Relaxed structures from a DFT study of these cases:
- the reaction PdI* + Cl* + HI(g) → PdI2* + HCl(g) at a top Pd atom (originally bonded to 4 Cl) on α-PdCl2(110)
- the reaction PdI2* → Pd vacancy + PdI2(g) at a top Pd atom (originally bonded to 4 Cl) on α-PdCl2(110)
- the reaction Pd* + 2 Cl* → Pd vacancy + PdCl2(g) at a top Pd atom (originally bonded to 4 Cl) on α-PdCl2(110)
- the reaction Pd* + 2 Cl* + 2 HI(g) → Pd vacancy + PdI2(g) + 2 HCl(g) at a top Pd atom (originally bonded to 4 Cl) on α-PdCl2(110)
- the vacancy left by removing a top Pd atom (originally bonded to 4 Cl) and 2 Cl on α-PdCl2(110)
- the etch reaction PdCl2(s) + 2 HI(g) → PdI2(g) + 2 HCl(g) of bulk PdCl2 (Pnnm)
- a top Pd atom (originally bonded to 4 Cl) carrying 1 I (the surface has 1 Cl fewer) on α-PdCl2(110)
- a top Pd atom (originally bonded to 4 Cl) carrying 2 I (the surface has 2 Cl fewer) on α-PdCl2(110)

They can include metastable forms and reference structures, such as a clean host or a free molecule. Learned potentials proposed many of the starting structures, and made any amorphous part.

A slab (46 Cl, 2 I and 24 Pd atoms), relaxed in r2SCAN+rVV10 with the first 20 atoms held:
72
Lattice="13.2985 0 0 6.4494 11.6299 0 0 0 30" pbc="T T F"
Cl 9.604 1.729 6
Cl 7.892 4.637 6
Cl 6.179 7.544 6
Cl 17.766 10.452 6
Cl 6.134 1.641 6.928
Cl 4.422 4.548 6.93
Cl 16.008 7.456 6.928
Cl 14.296 10.364 6.93
Pd 11.44 0.853 7.105
Pd 3.921 2.296 7.088
Pd 9.727 3.76 7.105
Pd 15.507 5.203 7.088
Pd 8.015 6.668 7.105
Pd 13.795 8.111 7.088
Pd 6.303 9.575 7.104
Pd 12.083 11.018 7.088
Cl 3.413 0.039 7.16
Cl 1.701 2.946 7.162
Cl 13.287 5.854 7.16
Cl 11.575 8.761 7.162
Cl 11.593 2.897 8.168
Cl 9.888 5.815 8.154
Cl 8.178 8.719 8.154
Cl 6.453 11.625 8.168
Cl 8.535 1.097 9.514
Cl 6.844 4.008 9.47
Cl 5.122 6.932 9.469
Cl 16.696 9.822 9.514
Cl 5.093 1.03 10.346
Cl 14.967 6.846 10.343
Cl 3.396 3.947 10.545
Pd 6.978 6.056 10.544
Pd 10.385 0.23 10.603
Pd 2.888 1.69 10.604
Pd 8.686 3.147 10.579
Pd 14.474 4.597 10.602
Cl 12.256 5.244 10.635
Pd 12.759 7.502 10.598
Pd 5.262 8.961 10.578
Cl 13.263 9.758 10.551
Pd 11.045 10.411 10.6
Cl 8.827 11.066 10.638
Cl 13.986 2.352 10.889
Cl 10.556 8.163 10.871
Cl 8.826 5.203 11.638
Cl 7.129 8.087 11.638
Cl 10.52 2.268 11.695
Cl 18.682 10.991 11.694
Cl 5.833 3.406 12.889
Cl 4.105 6.341 12.888
Cl 7.488 0.475 12.975
Cl 15.643 9.211 12.973
Cl 4.156 0.355 13.814
Cl 13.921 6.354 13.809
Cl 11.148 4.715 14.036
Pd 5.902 5.423 14.025
Cl 7.827 10.354 14.041
Pd 7.588 2.499 14.079
Pd 17.462 8.316 14.078
Pd 15.711 11.2 14.137
Pd 11.722 6.944 14.191
Pd 10.055 9.775 14.195
Pd 1.951 0.979 14.311
Pd 13.397 4.125 14.308
Cl 12.277 9.177 14.42
Cl 9.538 7.564 14.62
I 2.552 3.451 14.667
I 12.845 1.681 14.849
Cl 7.66 4.512 15.217
Cl 5.958 7.403 15.216
Cl 9.274 1.548 15.348
Cl 17.449 10.252 15.347

A slab (46 Cl, 2 I and 24 Pd atoms), relaxed in r2SCAN+rVV10 with the first 20 atoms held:
72
Lattice="13.2985 0 0 6.4494 11.6299 0 0 0 30" pbc="T T F"
Cl 9.604 1.729 6
Cl 7.892 4.637 6
Cl 6.179 7.544 6
Cl 17.766 10.452 6
Cl 6.134 1.641 6.928
Cl 4.422 4.548 6.93
Cl 16.008 7.456 6.928
Cl 14.296 10.364 6.93
Pd 11.44 0.853 7.105
Pd 3.921 2.296 7.088
Pd 9.727 3.76 7.105
Pd 15.507 5.203 7.088
Pd 8.015 6.668 7.105
Pd 13.795 8.111 7.088
Pd 6.303 9.575 7.104
Pd 12.083 11.018 7.088
Cl 3.413 0.039 7.16
Cl 1.701 2.946 7.162
Cl 13.287 5.854 7.16
Cl 11.575 8.761 7.162
Cl 11.598 2.901 8.163
Cl 9.882 5.811 8.164
Cl 8.176 8.716 8.157
Cl 6.451 11.624 8.17
Cl 8.551 1.112 9.479
Cl 6.83 4 9.487
Cl 5.115 6.93 9.466
Cl 16.688 9.811 9.507
Cl 5.085 1.025 10.295
Cl 14.959 6.839 10.364
Cl 13.26 9.758 10.546
Pd 10.384 0.226 10.584
Pd 2.884 1.685 10.595
Pd 8.683 3.145 10.578
Cl 3.388 3.942 10.553
Pd 14.468 4.593 10.632
Pd 6.958 6.05 10.559
Pd 12.756 7.502 10.628
Pd 5.249 8.953 10.584
Pd 11.042 10.41 10.59
Cl 8.822 11.061 10.608
Cl 12.249 5.245 10.686
Cl 13.984 2.345 10.915
Cl 10.555 8.166 10.907
Cl 10.538 2.265 11.663
Cl 8.795 5.193 11.666
Cl 7.114 8.085 11.652
Cl 18.664 10.98 11.704
Cl 7.537 0.517 12.894
Cl 5.783 3.391 12.924
Cl 4.087 6.321 12.886
Cl 15.62 9.189 12.961
Cl 4.238 0.476 13.706
Cl 13.965 6.284 13.9
Cl 7.954 10.46 14.018
Pd 7.543 2.482 14.102
Pd 5.839 5.396 14.071
Pd 17.417 8.287 14.091
Pd 15.684 11.181 14.123
Pd 2.023 1.068 14.208
Pd 10.186 9.905 14.18
Pd 13.529 4.005 14.341
I 11.052 4.614 14.349
Pd 11.808 7.049 14.298
Cl 2.494 3.333 14.412
Cl 12.416 9.323 14.388
Cl 9.651 7.734 14.747
I 12.924 1.588 14.924
Cl 5.918 7.392 15.236
Cl 9.248 1.521 15.348
Cl 7.529 4.446 15.334
Cl 17.365 10.206 15.386

A molecule (2 I and 1 Pd atoms), relaxed in r2SCAN+rVV10:
3
pbc="F F F"
Pd 0.395 0.478 -0.952
I -0.206 1.345 1.269
I -0.189 -1.823 -0.318

A molecule (2 I and 1 Pd atoms, net moment 2 μB), relaxed in r2SCAN+rVV10:
3
pbc="F F F"
Pd 0.042 -0.024 0.093
I 1.203 2.158 -0.042
I -1.244 -2.134 -0.05
